DFT results

We ran DFT-r2SCAN on CoSnSi2 (space group P4/mmm) and found that its mean atomic volume is 16.5 A^3/atom.

When Ga₂MoO₆ (space group P4₂/mnm, #136) is calculated with r²SCAN+U, the mean atomic volume is 10.3 A^3/atom.